DFT results

| compound | symmetry | method | result |
|---|---|---|---|
| RbAg2IBr6 | No. 1 | r2SCAN+rVV10 | 4p orbital population per Rb atom (occupied states) 6.0; DOS-weighted average of E − E_VBM over occupied Rb 4p states -10.05 eV; 4d orbital population per Ag atom (occupied states) 9.9; DOS-weighted average of E − E_VBM over occupied Ag 4d states -2.45 eV; 5p orbital population per I atom (occupied states) 4.3; DOS-weighted average of E − E_VBM over occupied I 5p states -4.05 eV |
| Ni3RuGe2 | Pmc21 | r2SCAN | 3d orbital population per Ni atom (occupied states) 8.9; occupied Ni 3d band center relative to the Fermi level -1.93 eV; 4d orbital population per Ru atom (occupied states) 7.5; occupied Ru 4d band center relative to the Fermi level -2.53 eV; 4s orbital population per Ge atom (occupied states) 1.4; occupied Ge 4s band center relative to the Fermi level -9.87 eV |